DFT results

| formula | space group | system | theory | result |
|---|---|---|---|---|
| Ti6N | Cmmm | - | WC | N(E) within ~0.2 eV of EF 0.802 states/eV per atom |
| SrAlZn2Si2 | P-3m1 | on the lattice of SrMgZn2Si2 | BEEF-vdW | N(E) within ~0.2 eV of EF 0.265 states/eV per atom |
| Ir5Rh | P4/mmm | - | LDA (VWN) | N(E) within ~0.2 eV of EF 0.972 states/eV per atom |
| NiS | F-43m | - | DFT-LDA | N(E) within ~0.2 eV of EF 0.910 states/eV per atom; average Fermi velocity 5.542 10⁵ m/s; ΔE (vs. R3m phase) 79.13 meV atom⁻¹ |
| Ta3VMo2 | P4/mmm | - | r2SCAN meta-GGA | N(E) within ~0.2 eV of EF 1.035 states/eV per atom; direction-averaged ωp 6.765 eV; intraband plasma energy for polarisation parallel to the basal plane 7.255 eV; Drude ħω_p (c-axis component) 5.657 eV; directionally averaged resistivity–mean free path product 6.340 10⁻¹⁶ Ω m²; (ρλ)_ab 5.480 10⁻¹⁶ Ω m² |
| Hf5BN4 | I4/m | at 1.5 GPa | r²SCAN+rVV10+SOC | N(E) within ~0.2 eV of EF 0.241 states/eV per atom |
| Ta3In | Pm-3n | at 6 GPa | HSE06 hybrid DFT | N(E) within ~0.2 eV of EF 1.164 states/eV per atom |
| NbCoGa2 | P4/mmm | - | HSE06 hybrid DFT | N(E) within ~0.2 eV of EF 0.303 states/eV per atom; spin polarization around the Fermi energy -35.27 %; largest on-site spin moment 1.339 μ_B |
| YZrNi4Al2 | P-6m2 | on the lattice of ScZrNi4Al2 | r²SCAN+rVV10 | N(E) within ~0.2 eV of EF 0.683 states/eV per atom |
| Ta4GeC2P | P-6m2 | - | LAK | N(E) within ~0.2 eV of EF 0.241 states/eV per atom |
| CaPdNiP2 | I-4m2 | - | SG4 | N(E) within ~0.2 eV of EF 0.419 states/eV per atom |
| Ru3Sb | P6_3/mmc | - | r2SCAN meta-GGA | N(E) within ~0.2 eV of EF 1.507 states/eV per atom |
| CdY2Ag | P4/mmm | on the lattice of MgY2Ag | HSE06 hybrid DFT | N(E) within ~0.2 eV of EF 0.635 states/eV per atom; average Fermi velocity 4.902 10⁵ m/s |
| Ti2PdNi3Al2 | P-4m2 | - | DFT-LDA | N(E) within ~0.2 eV of EF 0.842 states/eV per atom |
| Mg2Sc6CO | Fm-3m | - | MS0 | N(E) within ~0.2 eV of EF 0.803 states/eV per atom |
| Sc3Se2S2 | C2/m | +1% biaxial strain in the (001) plane | AM05 | N(E) within ~0.2 eV of EF 0.308 states/eV per atom |